Calculated properties

r2SCAN meta-GGA run on LaPt2Zn3 [C2/m] finished: g(EF) = 0.40 per eV per atom